With r²SCAN, we obtain for the Ru 3d core level of 9R-BaRuO₃ (reference: ruthenium, in space group 194) a core-level-to-VBM binding energy difference of 280.92 eV, a shift in binding energy of 0.92 eV, a core-level binding energy shift due to initial-state effects of 0.95 eV and a screening contribution to the core-level shift of -0.03 eV.
With r²SCAN, we obtain for TeO3 in Pnma (at 300 K) an intragrain lattice thermal conductivity along a for a grain size of 100 nm of 23 W m⁻¹ K⁻¹, a b-axis lattice thermal conductivity of a single 100 nm grain of 22 W m⁻¹ K⁻¹ and a grain-interior phonon thermal conductivity parallel to c at 100 nm grain size of 21 W m⁻¹ K⁻¹.
Calculations on Ba2Zn2Sb2O in P63/mmc with r²SCAN + SOC (remark: The undoped crystal's own electrons and holes change the coefficient by 10 μV/K or more up to 10¹⁹ per cm³ at 900 K, and the second set's often at heavier doping and lower temperature too. Those values hang on the gap, and on giving electrons and holes the same relaxation time. r2SCAN usually makes a gap too narrow. HSE06 gives these bands a gap of 0.85 eV) yield a σ/τ (undoped, 600 K) of 0.0095 ×10¹⁸ per Ω m s and a σ/τ (undoped, 900 K) of 0.14 ×10¹⁸ per Ω m s.
With HSE06 + SOC, we obtain for electrons in In3SbS6 in P21/m a 900 K Seebeck coefficient when doped to 1e+18 carriers per cubic centimeter of -678 μV/K, a 900 K Seebeck coefficient when doped to 1e+19 carriers per cubic centimeter of -479 μV/K, a 900 K Seebeck coefficient when doped to 1e+20 carriers per cubic centimeter of -284 μV/K and a 900 K Seebeck coefficient when doped to 1e+21 carriers per cubic centimeter of -116 μV/K.
With HSE06 + SOC, we obtain for holes in Sc₂SiO₅ in I4₁/amd a 600 K Seebeck coefficient when doped to 1e+18 carriers per cubic centimeter of 799 μV/K, a 600 K Seebeck coefficient when doped to 1e+19 carriers per cubic centimeter of 600 μV/K, a 600 K Seebeck coefficient when doped to 1e+20 carriers per cubic centimeter of 403 μV/K and a 600 K Seebeck coefficient when doped to 1e+21 carriers per cubic centimeter of 212 μV/K.
With r²SCAN, we obtain for Er₃NiGaS₇ in P6₃ (absolute temperature 300 K) a heat-carrier mean free path (median) of 39 nm, a median vg (heat carriers) of 2.2 km/s and a median phonon lifetime (heat-carrying modes) of 14 ps.
Calculations on Ba₃Ti₃O₆(BO₃)₂ in P-62m with r²SCAN (remark: has imaginary modes; without LO-TO splitting) yield a highest-frequency Γ mode without LO–TO splitting of 1326 cm^-1.
With r²SCAN, we obtain for NdPS in Pnma a u_rms(Nd) along a at 298 K of 0.072 Å, a root-mean-square displacement of neodymium atoms along b at 298 K of 0.070 Å, a root-mean-square displacement of neodymium along the c axis at 298 K of 0.083 Å, a u_rms(P) along a at 298 K of 0.086 Å, a root-mean-square displacement of phosphorus atoms along b at 298 K of 0.084 Å and a root-mean-square displacement of phosphorus along the c axis at 298 K of 0.085 Å.
With r²SCAN+U, we obtain for Ba₄CoTaO₈ in Cmmm an energy above the hull (EAH) of 0.0 meV per atom, a density of 6.87 g/cm3 and a ΔHf (incl. SOC) of -2.890 eV/atom.
Calculations on Ba5BiSbO2 in P4/mmm with r²SCAN + SOC (remark: The undoped crystal's own electrons and holes change the coefficient by 10 μV/K or more up to 10¹⁸ per cm³ at 600 K and up to 10¹⁹ at 900 K, and the second set's often at heavier doping and lower temperature too. Those values, of which some even have their sign reversed, hang on the gap, and on giving electrons and holes the same relaxation time. r2SCAN usually makes a gap too narrow. HSE06 gives these bands a gap of 0.52 eV) yield an undoped electrical conductivity over relaxation time along the a axis at 300 K of 0.0011 ×10¹⁸ per Ω m s, an undoped electrical conductivity over relaxation time along the a axis at 600 K of 0.071 ×10¹⁸ per Ω m s, an undoped electrical conductivity over relaxation time along the a axis at 900 K of 0.37 ×10¹⁸ per Ω m s, an intrinsic c-axis conductivity normalised by the relaxation time τ at 300 K of 0.0018 ×10¹⁸ per Ω m s, an intrinsic c-axis conductivity normalised by the relaxation time τ at 600 K of 0.13 ×10¹⁸ per Ω m s and an intrinsic c-axis conductivity normalised by the relaxation time τ at 900 K of 0.76 ×10¹⁸ per Ω m s.
Calculations on Ba₃SrRu₂O₉ in C2/c with HSE06 yield a high-frequency dielectric constant of 4.45, a RI of 2.11, a birefringence of 0.095, a sub-bandgap reflectance of 0.127 and a high-frequency polarizability α∞ of 29.8 Å³ per formula unit.
With r²SCAN + SOC, we obtain for Ag₂CdGeTe₂Se₂ in C2 (remark: The undoped crystal's own electrons and holes change the coefficient by 10 μV/K or more up to 10¹⁹ per cm³ at 600 K and up to 10²⁰ at 900 K, and the second set's often at heavier doping and lower temperature too. Those values, of which some even have their sign reversed, hang on the gap, and on giving electrons and holes the same relaxation time. r2SCAN usually makes a gap too narrow. HSE06 gives these bands a gap of 0.67 eV) a Seebeck coefficient along the maximum-conductivity direction at zero doping and T = 300 K of -336 μV/K, a Seebeck coefficient along the maximum-conductivity direction at zero doping and T = 600 K of -166 μV/K, a Seebeck coefficient along the maximum-conductivity direction at zero doping and T = 900 K of -115 μV/K, a S (undoped, second-best conducting axis, 300 K) of -288 μV/K, a S (undoped, second-best conducting axis, 600 K) of -159 μV/K and a S (undoped, second-best conducting axis, 900 K) of -112 μV/K.